r²SCAN+rVV10 gives Ba₆RhO₂ (space group #2) a states at Fermi level of 0.38 per eV per atom and an unenhanced Sommerfeld coefficient of 8.01 mJ/(mol K²). r²SCAN+rVV10 predicts that Ba₈RhPd₂ (space group #12) has a states at Fermi level of 0.55 per eV per atom and an unenhanced Sommerfeld coefficient of 14.3 mJ/(mol K²).